an O vacancy near the interface of amorphous Al2O3 on amorphous SiO2, 5.2 Å into the amorphous Al2O3 from interface 1 / DFT-r2SCAN (remark: one site in one model; the glass itself may hold the carrier; a nearby site is lower; a lower state of another sort isn't counted; includes a wider rearrangement of the stack; a lower structure may be missing; the same calculation in HSE06 missed its lab check) / E(+2/0) − E_V, with E_V of amorphous Al₂O₃: 3.46 eV
C_i near the Al₂O₃/4H-SiC(0001) interface, 3.6 Å into the 4H-SiC from interface 2, the C face, (000-1), of 4H-SiC against Al2O3, bonded to 1 C + 3 Si at charge +2, bonded to 1 C + 3 Si at charge -2 / DFT-HSE06 (remark: one site in one model; a metastable level; includes a wider rearrangement of the stack; not converged with the cell's size; this method missed its lab check) / E(+1/0) − E_V, with E_V of amorphous Al₂O₃: 3.39 eV / trap level (+1/0) below E_C of a-Al₂O₃: 2.05 eV